## Al7BN8 (space group Cm), As-on-B substitution, ordered compound, μi set to the pure elements
rev-vdW-DF2 with HSE06 band edges results
remark: not checked against measurements
formation energy (EF = Eg/2): 3.11 eV
favored charge state for the Fermi level at the gap center: 0.00 e

## zinc-blende SiGe (space group F-43m), interstitial H, an ordered alloy, net spin 0 μB at charge +1 and 1 μB at charge 0, in a metastable form at charge 0
HISS results
remark: one charge is never the lowest (negative U)
configuration coordinate displacement ΔQ for the +1/0 transition: 1.44 amu^½ Å
largest single-atom relaxation between charge states +1 and 0: 0.14 Å

## free-standing (010) nanosheet of β-Ga2O3 (C2/m) containing 10 layers of cations, indexed with a = 12.2 Å, b = 3.0 Å, c = 5.8 Å, coverage of 3 HF per 69 Å² on each surface
r²SCAN+rVV10 results
remark: not checked against measurements
average nearest-neighbour bond length in cation plane 1 counted inwards from the surface (mean of upper and lower faces): 1.852 Å
average nearest-neighbour bond length in cation plane 2 counted inwards from the surface (mean of upper and lower faces): 1.933 Å
average nearest-neighbour bond length in cation plane 3 counted inwards from the surface (mean of upper and lower faces): 1.928 Å
average nearest-neighbour bond length in cation plane 4 counted inwards from the surface (mean of upper and lower faces): 1.930 Å
average nearest-neighbour bond length in cation plane 5 counted inwards from the surface (mean of upper and lower faces): 1.929 Å

## polar orthorhombic (Pca21) Hf0.5Zr0.5O2 with Ge on 3.12% of the cation sites, stress-free, one quasi-random Zr16Hf15GeO64 cell, single domain, axis 1 the long one and 3 along the polarization as counted from fluorite
hybrid DFT (HSE06) results
remark: not checked against measurements
piezoelectric charge constant d33: -1.8 pm/V
piezoelectric charge constant d31: -5.8 pm/V
piezoelectric charge constant d32: -1.8 pm/V
piezoelectric charge constant d15: -5.5 pm/V
piezoelectric charge constant d24: 7.9 pm/V
effective d33,f of a film clamped by its substrate, along c: -3.65 pm/V

## HBr adsorbed on bare Cu(111), coverage 1.14 per nm², intact
rev-vdW-DF2 results
remark: the same calculation in r2SCAN+rVV10 missed its lab check; at best metastable, as a reacted form is lower in r2SCAN+rVV10
adsorption energy (negative if bound): -0.24 eV

## amorphous Al2O3 bearing 7.2 fluorine atoms per square nanometer, O atom (bonded to C) of intact adsorbed CO, adsorbate coverage of 0.90 per nm²
r²SCAN+rVV10 results
remark: one small patch, and a learned potential made the glass; the surface is metastable, as it has a lower form
O-C bond distance: 1.12 Å
height relative to the topmost heavy atom of the surface before adsorption: 1.4 Å

## Si(001)-(2×1) slab with the remaining surface sites passivated by hydrogen, band of the twist of SiH2 bonded to C and Ge (mixed with the rock of CH3 bonded to Si; one mode per cell) at the reacting site after the step SiH3CH3(g) → SiH2CH3* + H* (at the two atoms of one dimer (bare Ge and bare Ge)), cell covering 2.4 square nanometres
DFT (PBEsol) results
remark: not checked against measurements; the product may have lower forms
IR intensity per cell from the dynamic dipole normal to the surface: 0.0 km/mol

## gaseous FeCp(SiH3)(CO), name: carbonyl(cyclopentadienyl)(silyl)iron
B2GP-PLYP-D3(BJ)//ωB97X-D3(BJ) results
remark: not checked against measurements; spin-contaminated; a ground state's spin is unsure
adiabatic ionization energy (rearranged cation): 6.89 eV